Computed values

SiO2(101) (α-cristobalite, 4.9 single silanols/nm²), band of the S-H stretch of SH bonded to Hf (one mode per cell) at the reacting site after the step O-HfBr3* + H2S → O-HfBr2(SH)* + HBr (earlier: HfBr4 binds at O-H and loses Br as HBr), 1.6 nm² cell / rev-vdW-DF2 (remark: the product may have lower forms) / mean length of the bonds involved in the stretch: 1.357 Å